Computed values

When a polar Pca2_1 Hf0.5Zr0.5O2(001) slab between the O faces of two RuO2(100) electrodes shorted together (10 cation planes thick, ordered alloy, rutile RuO2 strained to fit the film, abrupt single-domain model, polarization counted from cubic fluorite) is calculated with r2SCAN+rVV10 (remark: not checked against measurements), the out-of-plane zero-field polarization of the structure at the film center, relative to cubic fluorite is 41.5 μC/cm², the out-of-plane strain εzz in the middle of the film (vs. bulk at the same in-plane lattice constants) is 0.3 % and the mean bulk cation–anion polar displacement along the out-of-plane direction is 0.29 angstrom.
We ran r2SCAN on an O atom (bonded to 1 In, 1 Ga and 2 Zn; to 1 In, 1 Ga and 1 Zn without the defect; 3.22 Å from the defect) at an O vacancy holding one H (charge -1; as H on metal; the missing O was bonded to 1 In, 1 Ga and 2 Zn; nearest metals Zn at 1.5 Å, Ga at 1.7 Å, Zn at 2.0 Å, In at 2.6 Å and Ga at 3.5 Å) in amorphous In-Ga-Zn-O (In:Ga:Zn = 1:3:6) (remark: such values missed their lab check; a learned potential made the glass; metals trap two of the electrons, and in HSE06 such forms are almost never as stable as charge +1) and found that its NQCC C_Q for ¹⁷O is 3.31 MHz and its EFG asymmetry parameter η is 0.25.
We ran r2SCAN on a Zn atom (bonded to 3 O and 1 H; to 4 O without the defect; 1.81 Å from the defect) at an O vacancy holding one H (charge +1; as H on metal; the missing O was bonded to 1 Ga and 2 Zn; nearest metals Ga at 1.8 Å, Zn at 2.1 Å, Zn at 2.8 Å, Zn at 3.2 Å and Zn at 3.3 Å) in amorphous In-Ga-Zn-O (In:Ga:Zn = 1:1:4) (remark: such values missed their lab check; a learned potential made the glass) and found that its electric quadrupole interaction constant C_Q(⁶⁷Zn) is 18.6 MHz and its EFG asymmetry parameter η is 0.50.
When the F_O defect in a-In-Ga-Zn-O with a cation ratio of In:Ga:Zn = 3:1:1 (mean of the values at the individual sites) is calculated with HSE06 (relaxed in HSE06) (remark: a learned potential made the glass; not checked against measurements; the sites that gave a value needn't be typical; some of the neutral vacancies are shallow in r2SCAN, and may ionise in a larger cell), the Fermi level, counted upwards from the conduction band minimum, at which the ion takes two electrons and parts into a neutral O vacancy and a distant ion (charge +1) is 0.79 eV.